Computed values

According to HSE06, Er on In's site in zinc-blende InAs [F-43m] (neutral) has an isotropic on-site force constant of Er of 9.4 eV/Å².